Calculated properties

| crystal | system | theory | remark | result |
|---|---|---|---|---|
| non-crystalline In–Ga–Zn oxide with [In]:[Ga]:[Zn] = 1:3:6 | Zn atom (bonded to 4 O; 3.80 Å from the defect) at interstitial H (charge +1; as a hydroxyl; nearest metals Zn at 2.4 Å, Ga at 2.5 Å, Zn at 2.6 Å, Zn at 2.8 Å and Zn at 2.9 Å) | r2SCAN | such values missed their lab check; a learned potential made the glass | ⁶⁷Zn quadrupolar coupling constant C_Q -15.2 MHz; quadrupolar asymmetry parameter η$_Q$ 0.67 |
| a-In-Zn-O (cation ratio In:Zn = 1:2) | Zn atom (bonded to 4 O; 2.53 Å from the defect) at interstitial H (charge +1; as a hydroxyl; nearest metals Zn at 2.5 Å, Zn at 2.5 Å, In at 2.7 Å, In at 2.9 Å and Zn at 3.1 Å) | LAK on r2SCAN geometries | such values missed their lab check; a learned potential made the glass; includes a lasting rearrangement of the glass | ⁶⁷Zn quadrupolar coupling constant C_Q 25.9 MHz |
| non-crystalline In–Ga–Zn oxide with [In]:[Ga]:[Zn] = 3:1:2 | Zn atom (bonded to 4 O at 1.91 to 2.09 Å), non-defective cell, melt-quench realization 4 | LAK on r2SCAN geometries | such values missed their lab check; a learned potential made the glass; the sign means little, as η is near 1 | ⁶⁷Zn quadrupolar coupling constant C_Q 23.3 MHz |
| low-density a-InGaZnO$_4$ (ρ = 5.24 g/cm³) | Zn atom (bonded to 4 O; 3.55 Å from the defect) at an O vacancy holding two H (charge 0; as two H on metals; the missing O was bonded to 2 Ga and 1 Zn; nearest metals Zn at 1.7 Å, Ga at 2.0 Å, Ga at 2.7 Å, Zn at 2.8 Å and Zn at 3.5 Å) | LAK on r2SCAN geometries | such values missed their lab check; a learned potential made the glass; includes a lasting rearrangement of the glass | ⁶⁷Zn quadrupolar coupling constant C_Q -16.5 MHz |
| a-In-Zn-O (cation ratio In:Zn = 1:3) | Zn atom (bonded to 4 O; 3.88 Å from the defect) at an O vacancy holding one H (charge -1; as H on metal; the missing O was bonded to 4 Zn; nearest metals Zn at 1.3 Å, Zn at 1.7 Å, Zn at 1.7 Å, Zn at 2.8 Å and In at 3.3 Å) | r2SCAN | such values missed their lab check; a learned potential made the glass; it may ionize in a larger cell; metals trap two of the electrons, and in HSE06 such forms are almost never as stable as charge +1; includes a lasting rearrangement of the glass | ⁶⁷Zn quadrupolar coupling constant C_Q 19.0 MHz; quadrupolar asymmetry parameter η$_Q$ 0.47 |
| non-crystalline In–Ga–Zn oxide with [In]:[Ga]:[Zn] = 1:1:2 | Zn atom (bonded to 4 O; 2.83 Å from the defect) at interstitial H (charge +1; as a hydroxyl; nearest metals Ga at 2.4 Å, Zn at 2.6 Å, Zn at 2.8 Å, Ga at 2.8 Å and In at 3.0 Å) | r2SCAN | such values missed their lab check; a learned potential made the glass | ⁶⁷Zn quadrupolar coupling constant C_Q 19.3 MHz; quadrupolar asymmetry parameter η$_Q$ 0.60 |
| a-In-Zn-O (cation ratio In:Zn = 1:1) | Zn atom (bonded to 5 O; 2.68 Å from the defect) at interstitial H (charge -1; as a hydroxyl; nearest metals Zn at 2.5 Å, Zn at 2.6 Å, Zn at 2.7 Å, In at 2.8 Å and Zn at 3.0 Å) | HSE06 on r2SCAN geometries | such values missed their lab check; a learned potential made the glass; it may ionize in a larger cell; metals trap two of the electrons, and in HSE06 such forms are almost never as stable as charge +1; includes a lasting rearrangement of the glass | ⁶⁷Zn quadrupolar coupling constant C_Q 24.0 MHz |
| a-Ga-Zn-O (cation ratio Ga:Zn = 1:5) | Zn atom (neighbours O at 1.86, 1.91 and 1.91 Å; nearest metal Zn at 2.80 Å; 2.41 Å from the defect) at an O vacancy (charge +2; the missing O was bonded to 4 Zn; nearest metals Zn at 1.9 Å, Zn at 2.4 Å, Zn at 2.7 Å, Zn at 2.8 Å and Ga at 3.1 Å) | HSE06 on r2SCAN geometries | such values missed their lab check; a learned potential made the glass; includes a lasting rearrangement of the glass | ⁶⁷Zn quadrupolar coupling constant C_Q 55.3 MHz; quadrupolar asymmetry parameter η$_Q$ 0.14 |
| amorphous In-Ga-Zn oxide (In:Ga:Zn = 2:1:1) | Zn atom (bonded to 4 O at 1.95 to 2.14 Å), defect-free, quenched sample 6 | r2SCAN with semicore states | such values missed their lab check; a learned potential made the glass | ⁶⁷Zn quadrupolar coupling constant C_Q -14.2 MHz |
| non-crystalline In–Ga–Zn oxide with [In]:[Ga]:[Zn] = 1:1:4 | Zn atom (bonded to 4 O; 3.31 Å from the defect) at an O vacancy holding two H (charge 0; as two H on metals; the missing O was bonded to 1 Ga and 2 Zn; nearest metals Zn at 1.8 Å, Zn at 1.9 Å, Ga at 2.4 Å, Zn at 3.3 Å and Ga at 3.3 Å) | r2SCAN | such values missed their lab check; a learned potential made the glass | ⁶⁷Zn quadrupolar coupling constant C_Q 16.4 MHz; quadrupolar asymmetry parameter η$_Q$ 0.79 |
| non-crystalline In–Ga–Zn oxide with [In]:[Ga]:[Zn] = 5:1:6 | Zn atom (bonded to 3 O; 3.04 Å from the defect) at an O vacancy holding one H (charge -1; as H on metal; the missing O was bonded to 1 In, 1 Ga and 1 Zn; nearest metals Ga at 1.8 Å, Zn at 2.1 Å, In at 2.7 Å, In at 3.0 Å and Zn at 3.0 Å) | r2SCAN | such values missed their lab check; a learned potential made the glass; it may ionize in a larger cell; metals trap two of the electrons, and in HSE06 such forms are almost never as stable as charge +1; includes a lasting rearrangement of the glass | ⁶⁷Zn quadrupolar coupling constant C_Q 33.6 MHz; quadrupolar asymmetry parameter η$_Q$ 0.35 |
| a-In-Zn-O (cation ratio In:Zn = 1:5) | Zn atom (bonded to 3 O; to 4 O without the defect; 2.38 Å from the defect) at an O vacancy (charge 0; the missing O was bonded to 1 In and 4 Zn; nearest metals Zn at 1.7 Å, Zn at 1.7 Å, In at 2.3 Å, Zn at 2.3 Å and Zn at 2.4 Å) | r2SCAN | such values missed their lab check; a learned potential made the glass; it may ionize in a larger cell | ⁶⁷Zn quadrupolar coupling constant C_Q 49.1 MHz; quadrupolar asymmetry parameter η$_Q$ 0.51 |